HSE06 run on langbeinite sulfate of potash magnesia finished: calculated smallest direct gap = 7.71 eV, calculated band-gap energy (incl. SOC) = 7.69 eV
r2SCAN run on tetragonal W4Mo3 in I4/mmm finished: DOS at E_F = 0.48 per eV per atom
r2SCAN+rVV10 run on monoclinic K3CmAs2S8 in C2/c finished: net magnetisation = 7 μB per formula unit, magnetisation μ_0M = 0.22 T
r2SCAN run on hexagonal Y2Fe3Rh in P63/mmc finished: mean Bader atomic volume of yttrium = 15.2 Å^3, mean Bader atomic volume of iron = 16.7 Å^3, mean Bader atomic volume of rhodium = 22.8 Å^3
r2SCAN+U run on tetragonal K2NiPuO6 in I4/mmm finished: electron density-of-states effective mass = 9.2 mₑ, effective conduction band density of states (300 K) = 7e+20 cm^-3, ΔE to next CB (same spin) = 1.00 eV, separation between the spin-up and spin-down conduction band minima = 1.26 eV, hole effective mass = 1.8 mₑ, m*_DOS,h = 2.9 mₑ
r2SCAN+U run on monoclinic SrTi3(BO3)4 in C2 finished: energy above the convex hull = 14 meV per atom, calculated density = 3.69 g/cm^3
r2SCAN run on monoclinic RhTiRuSe4 in Cm finished: Se 4p orbital occupancy per atom = 4.3, Se 4p-band center vs. E_F (occupied states) = -4.45 eV
r2SCAN run on hexagonal MnBe2 in P63/mmc finished: σ_abs/V for a small spherical nanoparticle in water at λ = 400–700 nm = 15 μm²/μm³, σ_abs/V for a small spherical nanoparticle in water at λ = 700–1350 nm = 4.5 μm²/μm³